DFT-LDA run on wurtzite AlN with B on 4.17% of the cation sites and Lu on 4.17% of the cation sites, stress-free, one quasi-random Al44B2Lu2N48 cell, single domain (remark: not checked against measurements) finished: 33 component of the piezoelectric stress tensor e = 1.66 C m⁻², 31 component of the piezoelectric stress tensor e = -0.64 C m⁻², 15 component of the piezoelectric stress tensor e = -0.35 C m⁻², effective piezoelectric stress coefficient e31,f of a clamped film = -1.20 C m⁻²
r2SCAN meta-GGA run on GaAs, Si replacing Ga paired with the As vacancy, N↑ − N↓ equivalent to 0 μB at q = 0 and 1 μB at q = -1 (remark: the same atoms are lower as another defect; this method missed its lab check) finished: E(0/-1) - E_VBM = 0.87 eV, E_CBM - E(0/-1) = 0.09 eV
r2SCAN + Landauer transport run on fcc Ir(111) / 1 atomic plane of hcp Ru(0001) / fcc Ir(111) junction, listed from the bottom up, strained by up to 0.4%, close-packed rows parallel, the two leads twinned (remark: this method missed its lab check on sharp joins of pure metals; an idealized interface) finished: ASR (area-specific resistance) = 0.208 fΩ m², mean electron reflection probability = 28.4 %, area-normalised Landauer conductance, G/A = 1.363 ×10¹⁵ S/m²
r2SCAN+rVV10 run on vacancy-compensated Ba-doped Pca2₁ HfO2, Ba on 3.12% of cation sites and vacancies on 1.56% of O sites, (001) film, 0% epitaxial strain, one Hf31BaO63 SQS supercell finished: ECN of Ba = 6.9, average bond length of Ba = 2.589 Å, ECN of Hf = 6.7, average bond length of Hf = 2.129 Å, ECN of O = 3.3, average bond length of O = 2.129 Å
HSE06 ΔSCF on r2SCAN+rVV10 geometries run on bare (100)-oriented silicon surface with asymmetric dimers in a primitive (2×2) pattern, Cl atom (in Cl4Ta; bonded to Ta, and to Si of the surface) of reacted TaCl5 (split into Cl4Ta (on Si) and Cl (on Si)), 0.85 nm⁻² coverage (remark: its lab check passed, but had no case like this; other products may be lower) finished: E_B(Cl 2p3/2) (adsorbate-free surface E_vac = 0, calibrated to one experimental line) = 204.65 eV
r2SCAN + spin-orbit coupling + Boltzmann transport with a constant mean free path run on YCBr (C2/m), r2SCAN-relaxed structure, b < a < c (remark: the same calculation in r2SCAN missed its lab check; without dispersion, so weakly bound layers or chains may lie too far apart; so anisotropic that a polycrystal's value can lie far from the mean; numerically unsure, as it hardly conducts in one direction) finished: ordinary Hall coefficient R_0 in the weak-field limit at 295 K, averaged over directions (negative for electron-like carriers) = -4.98 ×10⁻¹⁰ m³/C
a collision-limit estimate on r2SCAN-D4//PBE0-D3(BJ) run on the gas-phase reaction CuCl(NMe3) → CuCl + NMe3 (remark: not checked against measurements) finished: log10 of an upper bound on the high-pressure rate constant in s⁻¹ at 200 °C = -4.1, log10 of an upper bound on the high-pressure rate constant in s⁻¹ at 300 °C = -0.2, log10 of an upper bound on the high-pressure rate constant in s⁻¹ at 400 °C = 2.4
HSE06 hybrid DFT run on F on O's site in amorphous In-Zn oxide (In:Zn = 1:1), at an O site originally bonded to Zn at 1.97 Å, In at 2.17 Å, In at 2.17 Å, In at 2.22 Å, Fermi level at the conduction band minimum, against ½F2 and ½O2 (remark: a learned potential made the glass; not checked against measurements; one site in one model) finished: formation energy of the defect in the +1 charge state = -1.49 eV
ωB97M-V/SMD//B3LYP-D4 run on breaking of the Y-O bond in a cluster model of Y2O3, YF2(H2O)-OY(OH)2(H2O), on reaction with F⁻ in the aqueous phase, 3 extra explicit H2O, [etchant] = 1 M, incoming ligand coordinates to the metal first (remark: this method missed its lab check; the metal has fewer neighbors than in many solids, so may react far more easily than its film; the metal may hold too few waters; ωB97M-V's barriers on metals are below measured ones; forms with a further bridge, which can be much lower, were left out) finished: Gibbs free energy of activation ΔG‡ at 25 °C for the greatest climb from the reactants or any previously reached minimum = 46.4 kJ/mol, decadic logarithm of the Eyring–Polanyi rate per bond in s⁻¹ at 25 °C with etchant at 1 mol dm⁻³ = 4.7
DD-r2SCAN run on C (Fd-3m), Mo on C's site, net spin 2 μB at charge 0 and 1 μB at charge -1 finished: generalised configuration coordinate offset ΔQ between the 0 and -1 charge states = 0.18 amu^½ Å, ΔR_max between charge states 0 and -1 = 0.01 Å
HSE06 on r2SCAN geometries run on amorphous 2:1:2 indium-gallium-zinc oxide, O atom (bonded to 2 Ga and 1 Zn at 1.83 to 1.95 Å), pristine structure from quench run 4 (remark: such values missed their lab check; a learned potential made the glass) finished: oxygen-17 quadrupolar coupling C_Q = -4.58 MHz
r2SCAN meta-GGA run on amorphous InGaZnO4 of low density (5.24 g/cm³), In atom (bonded to 4 O; to 5 O without the defect; 3.88 Å from the defect) at an O vacancy (charge +2; the missing O was bonded to 1 In and 2 Ga; nearest metals Ga at 1.9 Å, Ga at 2.0 Å, In at 2.6 Å, In at 3.0 Å and Zn at 3.5 Å) (remark: such values missed their lab check, which had only other elements; a learned potential made the glass) finished: QCC C_Q for In-115 = -375 MHz, asymmetry parameter of the nuclear quadrupole interaction = 0.87
harmonic transition-state theory on RPBE//rev-vdW-DF2 run on reaction NiCp(NO)* → Ni(Cp)* + NO* on Ni(111) finished: log₁₀ of the forward rate constant k_f (s⁻¹) at 200 °C = 9.6, log₁₀ of the forward rate constant k_f (s⁻¹) at 300 °C = 10.3, log₁₀ of the forward rate constant k_f (s⁻¹) at 400 °C = 10.8, log10 k_b (s⁻¹ per site, unit coverages) at 300 °C = 5.0, log10 of the reactive uptake coefficient per gas-surface collision at T = 300 °C = -2.4
ωB97M-V//ωB97X-D3(BJ) run on PbI3 + I⁺ dissociation channel of isolated PbI4⁺ (remark: not checked against measurements) finished: dissociation energy at 0 K = 2.76 eV
DFT (PBEsol) run on perovskite SrTiO3 with 1 Ba for Sr in 4 formula units, (110) film at -2% biaxial strain, space group Pmm2, pseudocubic axes a ≤ b (remark: not checked against measurements; for one orientation of the dopants) finished: lattice constant a = 3.907 Å, lattice parameter b = 3.907 Å, length of lattice vector c = 3.839 Å, V/f.u. = 58.57 Å^3, ⟨B–X–B⟩ angle (B = octahedral cation, X = bridging anion) = 173.3 °, maximum deviation of the cell angles from 90° = 2.0 °
r2SCAN with half a core hole run on amorphous 10:1:1 indium-gallium-zinc oxide, O atom (neighbours Zn at 1.93 Å (which has 4 O), In at 2.01 Å (4 O), In at 2.08 Å (6 O)), pristine, quenched model 4, 1 eV broadening, energies calibrated against the measured ZnO peak (remark: such values missed their lab check; a learned potential made the glass) finished: oxygen K-edge XAS onset (0.25 Mb cross-section threshold) = 531.32 eV, spectral centroid E_c of the oxygen K-edge absorption in the range 528 to 548 eV = 538.64 eV, O K-edge XANES peak energy (peak 1 of 4) = 534.1 eV, hν at the 2nd of 4 O K-edge absorption maxima = 535.6 eV, O K-edge absorption peak energy (3rd of 4 peaks) = 538.1 eV, O K-edge NEXAFS peak position (4th of 4) = 542.5 eV
DFT (PBEsol) run on PtSi (Pnma), Ni replacing Si (remark: not checked against measurements; the crystal distorts easily, so it may depend on the cell) finished: E_f − E_f,min for Ni sites, Pt-rich limit bounded by zero native defect formation energy = 0.17 eV, E_f − E_f,min for Ni sites, Si-rich limit bounded by zero native defect formation energy = 2.10 eV, defect formation energy relative to the lowest-energy Ni site, with chemical potentials halfway between their extremes = 1.13 eV
rev-vdW-DF2 run on S-site Cr in free-standing 2H-WS2 single layer (remark: a lower bound, as the guest's own compounds aren't counted; not checked against measurements) finished: ΔE_f, neutral charge state, W-rich, Cr supplied by bcc Cr = 3.33 eV, ΔE_f, neutral charge state, S-rich, Cr supplied by bcc Cr = 4.58 eV
RPBE//rev-vdW-DF2 run on reaction Al(acac)* → Al* + acac* on Al-terminated RuAl(100), acac: acetylacetonate finished: energy barrier for the surface reaction from the adsorbed initial state = 0.84 eV
RPBE//r2SCAN+rVV10 run on otherwise H-covered Si(001)-2×1, reaction Si2H5* → SiH* + SiH4(g) (elimination from an adsorbed fragment; the group's SiH3 leaves with one of its own H atoms) at the two atoms of one dimer (Ge-Si2H5 and Ge-H), 2.36 nm² cell (remark: not checked against measurements) finished: activation energy relative to the initial point of the path = 1.67 eV, reverse barrier relative to an intermediate state = 0.04 eV, overall barrier height, largest energy difference between any state and a later, higher one, counting desorption = 1.80 eV
ωB97M-V//ωB97X-D3(BJ) run on anion dissociation (HfF4(CO)⁻ → HfF3(CO)⁻ + F, gas phase) (remark: not checked against measurements) finished: dissociation energy at 0 K = 6.27 eV
BEEF-vdW on rescaled rev-vdW-DF2 geometries run on outward O diffusion at Cu(100), 1.7 oxygen atoms per square nanometer, reaching the best surface site from the best buried site no deeper than 2.15 Å finished: energy barrier for the entire pathway, neglecting zero-point vibrational energy = 0.02 eV
ωB97M-V//ωB97X-D3(BJ) run on the gas-phase dissociation AsH2Me⁺ → AsHMe + H⁺ (remark: not checked against measurements) finished: dissociation energy at 0 K = 7.55 eV
HSE06 on r2SCAN+rVV10 geometries run on layered hexagonal Ga0.75Sc0.25N doped with 4.17 cat% La, held flat, unstressed, disorder represented by a single Ga34Sc12La2N48 quasirandom cell (remark: this method missed its lab check) finished: theoretical E_g (counting any defect levels) = 2.50 eV